DFT results

PBE gives Nb1 O1 (P63/mmc) a modulus of rigidity of 108.7 GPa and an elastic modulus of 286 GPa. PBE gives B1 N1 Nb2 (Cmcm) a modulus of rigidity of 177.5 GPa and an elastic modulus of 441 GPa.